[r2SCAN+rVV10] clean Si(001)-2×1, strained by +1.5% in its plane, reaction BH3(g) → BH2* + H* (dissociative adsorption) at the two atoms of one dimer (bare Si and bare Si), 2.44 nm² cell: B-Si bond length of the newly formed bond in the product = 1.95 angstrom, H-Si bond length of the newly formed bond in the product = 1.50 angstrom
[r2SCAN+rVV10] Si(001)-(2×1) with spectator H adatoms and a single C atom in the closest equivalent top-layer site without a direct bond to the reaction site, reaction B2H6(g) → BH3* + BH3(g) (dissociative adsorption) at the two atoms of one dimer (bare Si and bare Si), 2.36 nm² surface cell: B-Si bond length of the newly formed bond in the product = 2.26 angstrom